Computed values

PET-MAD-S 1.6 (machine-learned potential) predicts that AgCuAl<sub>3</sub> (P3m1, #156) has a C44 of 31.58 GPa, a ν<sub>H</sub> of 0.342, a polycrystalline P-wave velocity of 5.268 km s⁻¹, a transverse acoustic velocity v<sub>T</sub> in polycrystalline form of 2.581 km s⁻¹ and a θ<sub>D</sub> from elastic constants of 341.2 K. PET-OMat-S (machine-learned potential) predicts that Ti<sub>3</sub>NiO<sub>6</sub> (R3, #146) has a C44 of 65.85 GPa and a ν<sub>H</sub> of 0.342. PET-OMat-S (machine-learned potential) gives Ti2Pd3Si2 (R3m) a C44 of 37.06 GPa. PET-MAD-S 1.6 (machine-learned potential) gives TiNb<sub>2</sub>MoN<sub>4</sub> (P-3m1, #164) a C44 of 209.3 GPa. PET-OMat-S (machine-learned potential) gives CoCu (P-6m2, #187) a C44 of 48.78 GPa. PET-OMat-S (machine-learned potential) gives Ag<sub>5</sub>Hg (P3m1, #156) a C44 of 18.42 GPa and a ν<sub>H</sub> of 0.387. PET-OMat-S (machine-learned potential) gives Zr<sub>2</sub>Ti<sub>2</sub>C<sub>3</sub>N (R3m, #160) a C44 of 166.1 GPa and a ν<sub>H</sub> of 0.212. GGA-PBEsol predicts that MgGeN<sub>2</sub> (P3m1, #156) has a C44 of 53.76 GPa, a ν<sub>H</sub> of 0.284, a polycrystalline P-wave velocity of 7.379 km s⁻¹, a transverse acoustic velocity v<sub>T</sub> in polycrystalline form of 4.054 km s⁻¹ and a θ<sub>D</sub> from elastic constants of 587.2 K.